Computed values

r2SCAN molecular dynamics run on Si(100)-(2×1), with one H on each dimer atom, then modified (H replaced by F: 5.1 per nm²), recoil ejection of F from the surface, kick along the outward normal to the F atom, which has 1 F-Si bond to the surface and is outermost, 1.18 nm² cell at 0 K, one trajectory after a recoil of 6.846 eV finished: magnetization integrated over the atomic spheres of the F at 6.76 fs = 0.00 μB, magnetization integrated over the atomic spheres of the F at 14.92 fs = 0.00 μB, magnetization integrated over the atomic spheres of the F at 23.92 fs = 0.00 μB, magnetization integrated over the atomic spheres of the F at 35.92 fs = 0.49 μB, magnetization integrated over the atomic spheres of the F at 52.42 fs = 0.56 μB